Compound; Space group; Case; Functional; Remark; Result
Ta4Ti; R-3m; -2.4% (0001) biaxial strain; DFT-r2SCAN; -; average volume per atom 17.4 A^3/atom
BaCaZn2Sn2; P-3m1; -; AM05; doubtful: it relaxed to a cell whose proportions differ from the given one's by over 8%; ΔH_f -0.52 eV per atom
Ir3SrB2; P6/mmm; -; DFT-PBEsol; without LO-TO splitting; highest optical phonon frequency at Γ 644 cm^-1
Be2LiKP2; P-3m1; -; DFT-HSE06; -; calculated smallest direct gap 2.555 eV
BaPH; R3m; -; DFT-r2SCAN; -; directionally averaged hole effective mass (harmonic mean) 0.385 m_e
La4SrBa2O9; R3; -; BEEF-vdW; -; average volume per atom 19.8 A^3/atom
Al2In2PSb3; P-4m2; -; DFT-PBEsol; -; "directionally averaged hole effective mass (harmonic mean) 0.103 m_e; Hill shear modulus 27.15 GPa; Young's modulus E in the Hill approximation 69.62 GPa; C11 95.31 GPa; C12 23.67 GPa"
In2Ag2Sb; P-3m1; -; r2SCAN+rVV10; -; calculated VBM–CBM gap 0.00 eV
MnCa2O3; Immm; -; PBEsol+DMFT; -; "largest screened d-shell local moment in the paramagnetic phase 4.127 μB; largest equal-time local magnetic moment of any d shell 4.230 μB"
InNa3P2; Ibam; -; MACE-MPA-0 (machine-learned potential); without LO-TO splitting; highest optical phonon frequency at Γ 286 cm^-1
Al5P3As2; R3m; +1.2% (0001) biaxial strain; SCAN0; -; calculated VBM–CBM gap 2.97 eV
Cu2AgKBr4; I222; -; PET-OMat-S (machine-learned potential); without LO-TO splitting; highest optical phonon frequency at Γ 291 cm^-1
Ti2Sn2TeS3Se4; P1; -; DFT-PBEsol; -; "Hill shear modulus 9.02 GPa; Young's modulus E in the Hill approximation 22.51 GPa; highest Gamma-point phonon wavenumber of the calculated cell 430.0 cm^-1; E_mix (ref. TiSnS2Se2 and TiSnTe2Se2, both C2) 2.030 meV/atom; Poisson's ratio (Hill) 0.248; polycrystalline P-wave velocity 2.498 km/s"
BiRh4Mn4Sb3; P-43m; -; AM05; doubtful: it includes the strain energy of another functional's geometry; E_mix (ref. MnRhSb and MnRhBi, both F-43m) 2.151 meV/atom
TiSiO4; I-4; (001) biaxial strain, ε_∥ = +2%, ε_⊥ = 0; SevenNet-0 (machine-learned potential); -; "strain energy per atom 12.28 meV/atom; average in-plane normal stress (+ tensile, − compressive) 4.524 GPa"
Sn4N; Cmmm; -; DFT-r2SCAN; without LO-TO splitting; highest optical phonon frequency at Γ 188 cm^-1